Calculated properties

compound	case	method	remark	minimum Hirshfeld spin population on an OH ligand	highest sum of Hirshfeld atomic spin populations over one hydroxo ligand
gaseous Ta(NtBu)(OH)3⁺	doublet, cation of: (tert-butylimido)trihydroxotantalum	ωB97X-D3(BJ)	-	0.00	0.03
gaseous AlH(OH)2⁻	doublet, anion of: hydridodihydroxoaluminium	ωB97X-D3(BJ)	the ion is at best metastable	0.06	0.09
gaseous WO2(OH)2⁻	doublet, anion of: dihydroxodioxotungsten	ωB97X-D3(BJ)	-	0.06	0.07